DFT results

formula	symmetry	case	theory	remark	result
(10-10) delta′-NbN surface	P6$_3$/mmc, hexagonal	film thickness 7.7 Å	DFT-PBEsol	-	surface energy 2.52 J/m2
Ta$_2$O$_5$	-	(010)-oriented film, roughly 13 Å in thickness, outermost O sites occupied by S	DFT-PBE	-	work function 4.22 eV
BiSbS$_3$	P2$_1$/m, monoclinic	2D sheet, 2L	HSE06@PBE	-	computed band gap 1.15 eV
(001) Ta$_3$Ge$_4$Si$_2$ surface	C2, monoclinic	film thickness 13.4 Å	DFT-PBEsol	-	surface energy 2.29 J/m2
TaW2HfSe8	P-6m2	-	PBE+D3(BJ)	-	lattice constant a 3.399 Å; lattice constant c 25.43 Å
HfSn$_2$S$_6$	C2/m, monoclinic	2D sheet, 1 ML	DFT (LDA)	-	electron affinity 5.91 eV
InAl$_3$N$_4$	P3m1, trigonal	germanium-for-aluminum substitution (site 1 of 3), 1 of 12 replaced	optB86b-vdW	doubtful: it includes the strain energy of another functional's geometry	substitution energy 3.69 eV
Pd2GeSi	Pmc21	(010) surface, 12.5 Å film	DFT-PBE	-	surface energy 1.43 J/m2